- wurtzite AlP in P63mc, temperature: 300: r²SCAN+rVV10 lattice thermal conductivity in its best direction at 300 K by the Boltzmann equation in r2SCAN 97.01 W/(m K), mean lattice thermal conductivity with one isotope of each element at 300 K by the Boltzmann equation in r2SCAN 94.68 W/(m K), share of the heat-carrying phonons' scattering that is by four-phonon collisions at 300 K by the Boltzmann equation in r2SCAN 9.0 %, free path beyond which half of the heat is carried at 300 K by the Boltzmann equation in r2SCAN 222.3 nm, lattice thermal conductivity along a at 300 K by the Boltzmann equation in r2SCAN 97.01 W/(m K), lattice thermal conductivity along b at 300 K by the Boltzmann equation in r2SCAN 97.01 W/(m K) [experiment: AlP (cubic, F-43m): thermal conductivity = 92 W/(m K)]